Computed values

(010)-oriented In3Ga2P4Sb surface (Cm), film 4.1 angstroms in thickness by PBEsol => CBM depth below vacuum 3.69 eV